| compound | symmetry | case | theory | result |
|---|---|---|---|---|
| palmierite-type strontium orthovanadate | - | - | r2SCAN, on the structure from r2SCANh | electronic permittivity in r2SCAN 3.58 |
| TaV$_{5}$C$_{4}$ | C2/m | - | phonons alone in r2SCAN, at 300 K | mean free path of electrons at 300 K in r2SCAN 4.0 nm |
| ordered Mg$_{0.8}$Hg$_{0.2}$S | Cmc2$_{1}$ | - | DD-r2SCANH with spin-orbit coupling | excess of the least direct gap over the band gap by DD-r2SCANH 0.00 eV |
| ZrSnO$_{3}$ | R$\bar{3}$ | (0001) surface plane | r2SCAN+rVV10 | surface energy 0.12 J/m2 |
| MgIn$_{2}$O$_{4}$ (magnesium indium oxide) | Imma | - | r2SCAN+rVV10 | density 6.07 g/cm³; energy above competing phases 38 meV/atom; cohesive energy 4.82 eV/atom |
| NaZn2InTe4 | I-42m | - | r2SCAN meta-GGA | density 4.90 g/cm³; energy above competing phases 46 meV/atom; cohesive energy 2.55 eV/atom |
| ThCo$_{2}$Al$_{10}$ | Cmcm | - | r2SCAN meta-GGA | shear modulus 72 GPa; Young's modulus 179 GPa |
| PbZr$_{2}$O$_{6}$ | P$\bar{3}$1m | - | r2SCAN meta-GGA | volume 13.1 Å³/atom |